(1 1 2) MoB surface in I4$_1$/amd by RPBE => energy of oxygen adsorption with the revised Perdew–Burke–Ernzerhof (RPBE) functional -0.77 eV
(1 0 0) Sc$_4$Ru$_7$As$_6$ surface in Im$\bar{3}$m by RPBE => energy of oxygen adsorption with the revised Perdew–Burke–Ernzerhof (RPBE) functional -2.04 eV